Simulation summary

Within PBEsol, trigonal Ge3 Ni1 Pt2 Zr3 (space group P3m1, #156) is found to have a formation energy per atom of -0.95 eV per atom.

Within r2SCAN+rVV10, Pb2H2Cl4 (space group P21/c) is found to have a formation energy per atom of -0.70 eV per atom.

Within BEEF-vdW, monoclinic Ge6 Se5 Te1 (space group C2/m, #12) (remark: doubtful: it includes the strain energy of another functional's geometry) is found to have a formation energy per atom of -0.17 eV per atom.

Ta2PdSi2 (space group P4/mbm) was studied in BEEF-vdW, where its formation energy per atom equals -0.45 eV per atom.

Within optB88-vdW, tetragonal Al4 Cu3 Ru1 (space group P4/mmm, #123) (remark: doubtful: it includes the strain energy of another functional's geometry) is found to have a formation energy per atom of -0.32 eV per atom.

HfCr6P4 (space group P-6m2) was studied in PBEsol, where its formation energy per atom equals -0.65 eV per atom.

Within PBEsol, antiperovskite Y3TlC is found to have a formation energy per atom of -0.58 eV per atom.

orthorhombic Fe1 Ni6 Rh1 (space group Fmmm, #69) was studied in PBEsol, where its formation energy per atom equals -0.01 eV per atom.

orthorhombic Al3 As2 B4 N5 (space group Imm2, #44) was studied in AM05 (remark: doubtful: it includes the strain energy of another functional's geometry), where its formation energy per atom equals -0.64 eV per atom.

monoclinic ordered ReSi0.5Ge0.5 (space group P21, #4) was studied in r²SCAN, where its formation energy per atom equals -0.05 eV per atom.

Within r²SCAN, monoclinic O8 Pb2 Zr3 (space group C2/m, #12) is found to have a formation energy per atom of -2.94 eV per atom.

PdAl6 (space group P4/mmm) was studied in HSE06, where its formation energy per atom equals -0.25 eV per atom.

Within SevenNet-l3i5 (machine-learned potential), TlCaF3 (space group Pm-3m) is found to have a formation energy per atom of -3.08 eV per atom.

In experiments on UAs2 (P4/nmm), the formation enthalpy is -0.8706 eV/atom (298 K). orthorhombic uranium diarsenide (space group Pnma, #62) was studied in r²SCAN, where its formation energy per atom equals -0.87 eV per atom.

rhombohedral Pb4 Se2 Sn3 Te5 (space group R3m, #160) was studied in LDA (remark: doubtful: it includes the strain energy of another functional's geometry), where its formation energy per atom equals -0.40 eV per atom.

trigonal Mg1 Mn3 S1 Se3 (space group P3m1, #156) was studied in PBEsol, where its formation energy per atom equals -0.48 eV per atom.